* Mg2CdF6 (R-3): r²SCAN+rVV10 cell volume per atom 12.4 Å3/atom
* radium azide (Ra(N3)2) (C2/m, #12): DFT (r2SCAN) enthalpy of formation -0.14 eV atom⁻¹
* MoMnP (Pnma, #62): DFT (r2SCAN) enthalpy of formation -0.50 eV atom⁻¹
* SrCaBr4 (P2/c): optB88-vdW mass per unit volume 3.57 g cm⁻³